Calculated properties

Task: estimate the r2SCAN result for RbH2SeI in Pmma (remark: doubtful).
Answer: cell parameter along the c axis 6.251 Å

Task: estimate the r²SCAN+rVV10 result for Li substituting for C in rhombohedral graphite (C) in R-3m (1 in 64) (remark: doubtful: the k-mesh, or the interpolation on it, may be too coarse).
Answer: cell parameter along the c axis 10.19 Å and volumetric strain based on volume per atom 2.547 %

Task: estimate the r2SCAN result for Br substituting for O in anatase TiO2 in I41/amd (1 in 20).
Answer: cell parameter along the c axis 9.521 Å, mean dopant–neighbour distance over the 3 closest atoms 2.475 Å and volumetric strain based on volume per atom 4.520 %

Task: estimate the r2SCAN result for the As$_{Ge}$ defect in Ni$_{5}$Al$_{2}$Ge in C2/m (sublattice concentration 1/4) (remark: doubtful).
Answer: cell parameter along the c axis 7.187 Å

Task: estimate the PBEsol result for CuCoCl3Br in P1.
Answer: cell parameter along the c axis 6.231 Å, density 3.379 g cm⁻³, avg. NN distance r$_{NN}$ 2.211 Å and average distance from Br to its 2 nearest neighbors 2.349 Å

Task: estimate the r2SCAN result for W at the Sn position in stannite-type Cu₂HgSnTe₄ (1 out of 4) (remark: doubtful: two programs disagree under PBEsol).
Answer: cell parameter along the c axis 12.26 Å

Task: estimate the HSE06 result for the As$_{N}$ defect (site 6 of 6) in YTa$_{3}$N$_{6}$ in P2$_{1}$/m (sublattice concentration 1/24) (remark: doubtful: the cells may differ in a second way, such as a distortion that only some of them made, so their differences needn't come from the stated change).
Answer: cell parameter along the c axis 9.333 Å and volumetric strain based on volume per atom 7.464 %

Q: What does r2SCAN give for the La$_{Mo}$ defect in δ1-MoN (25% La substitution)?
A: The cell parameter along the c axis is 2.988 Å, the mean dopant–neighbour distance over the 6 closest atoms is 2.443 Å and the volumetric strain based on volume per atom is 19.68 %.

Q: What does r2SCAN give for the Br$_{Te}$ defect in ordered CsNa$_{0.5}$Li$_{0.5}$Te in P-4m2 (sublattice concentration 1/8)?
A: The cell parameter along the c axis is 8.547 Å, the mean dopant–neighbour distance over the 4 closest atoms is 3.373 Å and the volumetric strain based on volume per atom is 1.348 %.

Q: What does HSE06 give for CsNa$_{2}$AgO$_{2}$ in Fmmm (remark: doubtful: two programs disagree under PBEsol)?
A: The cell parameter along the c axis is 10.23 Å.

Task: estimate the r2SCAN result for the Pb$_{Bi}$ defect in La$_{5}$Rh$_{2}$Bi in Fmmm (sublattice concentration 1/4).
Answer: cell parameter along the c axis 14.09 Å, mean dopant–neighbour distance over the 10 closest atoms 3.487 Å and volumetric strain based on volume per atom -0.088 %

Q: What does PBEsol give for the Cl$_{Te}$ defect (site 2 of 2) in RhPd$_{3}$Te$_{6}$ in R3 (sublattice concentration 1/18)?
A: The cell parameter along the c axis is 16.16 Å, the mean dopant–neighbour distance over the 4 closest atoms is 2.787 Å and the volumetric strain based on volume per atom is -1.068 %.

Q: What does r²SCAN+D3(BJ) give for vanadium incorporated on the zirconium sublattice (next to 6 S) in Zr$_{3}$S$_{4}$Se$_{2}$ in P-3m1 (8.33% V substitution) (remark: doubtful)?
A: The cell parameter along the c axis is 17.81 Å.

Q: What does PBEsol give for K2LiP in Cmcm (remark: doubtful)?
A: The cell parameter along the c axis is 10.85 Å.

Task: estimate the r2SCAN result for BaZnAlSi$_{2}$ in I-4m2 (remark: doubtful).
Answer: cell parameter along the c axis 10.24 Å

Q: What does r2SCAN give for Se substituting for O (next to 2 Nb) in KNbO3 in P4mm (1 in 24)?
A: The cell parameter along the c axis is 4.153 Å, the mean dopant–neighbour distance over the 2 closest atoms is 2.418 Å and the volumetric strain based on volume per atom is 4.571 %.